Calculated properties

According to transition-state theory on optB88-vdW//r2SCAN+rVV10, the reaction O-H* + MoCl5 → O-MoCl4* + HCl at a full inhibitor layer of acetic acid (bound by AcOH + OH* → C2H3O2* + H2O; 0.7 per nm²) on methylated amorphous SiO2 (a model of SiOCH), with 2.8 Si-CH3 and 1.4 OH per nm² (1.45 nm² cell, gas at 10 Pa) (remark: not checked against measurements; one patch of a glass that a learned potential made; the slab may have a lower form; with estimated vibrations) has a decadic logarithm of the rate coefficient in s⁻¹ for reaction out of the adsorbed state at 400 °C of -3.1.